When the (001) surface plane of Ni5Si (Pmmn) (9.8 Å thin film) is calculated with r2SCAN meta-GGA, the magnetic moment is 0.3 Bohr magnetons per atom.
When TiWN (I41md) is calculated with PET-MAD-S 1.6 (machine-learned potential), the K0 is 242 GPa.
We ran r2SCAN+D3(BJ)-ATM on a neutral Y-on-Sc antisite (site 1 of 3) in Y2Sc3InN6 (C2) (36-atom cell, from the pure elements) and found that its defect formation energy is 0.5 eV.
We ran HSE06 hybrid DFT on La2Zn3Ga4Sn (C222) and found that its D(E) averaged from about 0.4 eV below to about 0.4 eV above EF is 0.236 states/eV per atom.
When a Sb-on-Sn substitution (Sb(Sn)) in Sc6PtSn2 (P31m) (1/12 substitution) is calculated with r2SCAN+SOC, the D(E) averaged from about 0.4 eV below to about 0.4 eV above EF is 1.127 states/eV per atom.
We ran r2SCAN+rVV10 on a Ni-on-Pt substitution (Ni(Pt)) (site 3 of 5) in Pt7Cu5 (C2) (1/21 substitution) and found that its D(E) averaged from about 0.4 eV below to about 0.4 eV above EF is 0.890 states/eV per atom.
When the (100) surface of U2Fe2Sn (P4/mbm) (7.2 Å film) is calculated with DFT-LDA, the magnetic moment is 0.2 Bohr magnetons per atom.
We ran r2SCAN meta-GGA on a Ge-on-Ga substitution (Ge(Ga)) (site 1 of 2) in Mn5ZnGa4 (P4/mmm) (5% Ge doping) and found that its D(E) averaged from about 0.4 eV below to about 0.4 eV above EF is 0.511 states/eV per atom, its spin polarization P close to the Fermi level is -27.06 %, its total magnetization of the cell is 73.69 μ_B and its largest local spin magnetic moment μ_spin is 3.350 μ_B.
When ScZr5Ru4 (P4/mmm) is calculated with GGA-PBEsol (remark: without LO-TO splitting), the highest phonon wavenumber at q = 0 (without LO–TO splitting) is 265 1/cm.
We ran SevenNet-l3i5 (machine-learned potential) on NbMnRuIr (F-43m) and found that its ΔEf is -0.3 eV/atom.
We ran SOGGA on LaCoSnN (P4/nmm) and found that its magnetic moment is 0.1 Bohr magnetons per atom.
When a Bi-on-Zr substitution (Bi(Zr)) in Zr3O (P6322) (1/18 substitution) is calculated with AM05, the D(E) averaged from about 0.4 eV below to about 0.4 eV above EF is 0.710 states/eV per atom.